We ran r2SCAN+rVV10 on Ag2HgSiSe3S (space group Cm) (remark: without LO-TO splitting) and found that its maximum zone-center phonon frequency (no LO-TO splitting) is 509 cm^-1. We ran r²SCAN on C1 N2 O1 Sr2 (space group R3̄m) (remark: without LO-TO splitting) and found that its maximum zone-center phonon frequency (no LO-TO splitting) is 2135 cm^-1. We ran r²SCAN on Li3TaO4 (space group C2/m) (remark: without LO-TO splitting) and found that its maximum zone-center phonon frequency (no LO-TO splitting) is 761 cm^-1. When rhombohedral Ca₃SiO₅ (space group R3m) is calculated with r²SCAN (remark: without LO-TO splitting), the maximum zone-center phonon frequency (no LO-TO splitting) is 1037 cm^-1. We ran r²SCAN on Al1 Li5 S4 (space group P2₁/m) (remark: without LO-TO splitting) and found that its maximum zone-center phonon frequency (no LO-TO splitting) is 482 cm^-1. We ran r²SCAN on Mg2 O7 V2 (space group C2/m) (remark: without LO-TO splitting) and found that its maximum zone-center phonon frequency (no LO-TO splitting) is 932 cm^-1. When C1 O7 Si1 Y2 (space group P1̄) is calculated with r²SCAN (remark: without LO-TO splitting), the maximum zone-center phonon frequency (no LO-TO splitting) is 1480 cm^-1. When FeSeO4 (space group Cmcm) is calculated with r2SCAN+U (remark: without LO-TO splitting), the maximum zone-center phonon frequency (no LO-TO splitting) is 922 cm^-1.